r2SCAN+rVV10 run on H-covered GaN(000-1), reaction H* + H* → H2(g) (recombinative desorption) at two neighbouring top atoms (N-H and N-H), H on three top atoms in four, 1.05 nm² cell (remark: an unconfirmed saddle) finished: ΔE_ZPE of activation = -0.36 eV
r2SCAN+rVV10 run on amorphous SiO2 with 4.1 OH per nm², etch step (*O)2SiF(OH) + HF(g) → (*O)SiF2(OH) + *OH (HF breaking the Si-O back bond), at a site where one Si atom starts bonded to F at 1.59, O at 1.59, O at 1.61, O at 1.63 Å, 1.45 nm² cell (remark: one patch of a glass that a learned potential made; one site of one small amorphous model; the reference surface relaxed to a lower form; the surface is metastable, as it has a lower form) finished: difference in zero-point energy between the transition state and the adsorbed state (TS minus adsorbed) = -0.06 eV, ΔZPE of the transition state relative to the separated reactants = 0.02 eV, zero-point vibrational energy correction to the adsorption energy before reaction = 0.08 eV, zero-point correction to ΔE_r, infinitely separated reactants to product = 0.08 eV
r2SCAN+rVV10 run on Si0.5Ge0.5(100) 2×1 with a single Cl bonded to each dimer atom, etch step (*Si)SiCl3 + *Ge-Cl → *Si-*Ge + SiCl4(g), where the two that stay were already bonded before the step (SiCl4 leaving, with a neighbour's Cl; once the site has reacted with 2 HCl), 1.22 nm² cell (remark: includes the strain of a crowded layer; one random arrangement of the alloy) finished: ZPE correction to E_a = -0.03 eV, ZPE correction to the reaction energy with products fully separated = -0.04 eV
r2SCAN+rVV10 run on Si(110) surface with all other surface sites capped by H, reaction SiH3CH3(g) → SiH2CH3* + H* (dissociative adsorption) at two bonded surface atoms (bare Si and bare Si), 1.25 nm² cell finished: ZPE shift of the forward reaction barrier, from the adsorbed state = -0.02 eV, ZPE(TS) − ZPE(separated reactants) = 0.02 eV, ΔE_ZPE of adsorption, prior to reaction = 0.04 eV, change in the product's energy relative to the separated reactants on including ZPE = 0.06 eV